Computed values

With LDA, we obtain for a neutral tellurium vacancy defect (site 4 of 7) in ordered GeSb2S0.5Te3.5 [Cm] (42-atom supercell, elemental reference states) (remark: doubtful: it includes the strain energy of another functional's geometry) a formation energy of 1.9 eV.
Calculations on a calcium dopant on a platinum site in platinum silicide Pt2Si [I4/mmm] (1-in-16 replacement) with r²SCAN+SOC yield a density of states within about 0.4 eV of the Fermi level of 0.401 states/eV per atom.
With PET-MAD-S 1.6 (machine-learned potential), we obtain for ordered Mg0.5Cd1.5Hf2Pt3 [Pm] a shear modulus (Hill average) of 32.08 GPa, a Young's modulus (Hill average) of 89.17 GPa, a highest zone-centre vibration of the computed cell of 328.3 cm⁻¹, an energy of mixing from Mg2Hf2Pt3 and Cd2Hf2Pt3 in the R3m structure of -2.609 meV/atom, a Poisson's ratio (Hill average) of 0.390 and a longitudinal speed of sound in a polycrystal of 3.564 km/s.
With HSE06, we obtain for In3SbTe2 [Immm] a computed band gap of 0.0 eV.
Calculations on a (11-20) slab of tantalum chromium boride TaCrB4 [P6/mmm] (film 6.1 angstroms in thickness) with r2SCAN yield a density of states within about 0.2 eV of the Fermi level of 0.362 states/eV per atom, a spin polarisation near the Fermi level of 26.37 % and a largest spin moment on one atom of 1.822 μB.
With r2SCAN, we obtain for the Y-Sc-Zn compound YSc2Zn [P4mm] a density of states within about 0.4 eV of the Fermi level of 1.283 states/eV per atom.
With optB86b-vdW, we obtain for a phosphorus dopant on an oxygen site (site 2 of 3) in strontium tantalum oxide SrTa4O11 [P6_322] (1-in-22 replacement) a net spin moment of the cell of 1 μB and a largest spin moment on one atom of 0.339 μB.
With SevenNet-l3i5 (machine-learned potential), we obtain for Zn2CdS2Te [P3m1] a volume of 25 Å³ per atom.
Calculations on a neutral indium self-interstitial in ordered In0.875Al0.125As0.625Sb0.375 [Pm] (32-atom supercell, elemental reference states) with r²SCAN+D3(BJ)-ATM (remark: doubtful: it includes the strain energy of another functional's geometry) yield a formation energy of 2.5 eV.
Calculations on a (1 1 0) slab of Co-Ni compound Co4Ni3 [Immm] (film 10.0 angstroms in thickness) with PBEsol yield a density of states within about 0.2 eV of the Fermi level of 1.116 states/eV per atom, a spin polarisation near the Fermi level of -72.20 % and a largest spin moment on one atom of 1.800 μB.
Calculations on Li substituting for Nb in NbO [Pm-3m] (8.33% Li) with PBEsol+DMFT yield a largest lasting moment of a d shell in the paramagnet of 0.126 μB and a largest instantaneous moment of a d shell of 1.578 μB.
With PBEsol, we obtain for a (0 1 0) slab of InBi2SbTe6 [Imm2] (film 9.5 angstroms in thickness) a mean distance to the nearest neighbour of 3.030 Å, a distance between the film's outermost nuclei of 6.257 Å and a shortest distance between two atoms of 2.946 Å.
With HSE06+D3, we obtain for a sheet of H3OBr [R3m] (3 layers) (remark: doubtful) an ionization energy of 8.4 eV.
With BLYP, we obtain for a neutral copper vacancy defect in barium copper fluoride Ba2CuF6 [Cmce] (supercell size: 36 atoms) a net spin moment of the cell of 3 μB and a largest spin moment on one atom of 0.889 μB.
Calculations on a neutral silver-on-palladium antisite defect (site 1 of 3) in palladium silver selenide Pd3AgSe6 [R3] (40-atom supercell, elemental reference states) with vdW-DF-C09 (remark: doubtful: it includes the strain energy of another functional's geometry) yield a formation energy of 1.0 eV.
Calculations on a neutral zinc vacancy defect in rubidium zinc germanide Rb2ZnGe [Cmcm] (supercell size: 32 atoms) with r2SCAN yield a mean outward shift of the defect site's first shell of neighbours of -0.158 Å and a largest shift of a host atom of 0.168 Å.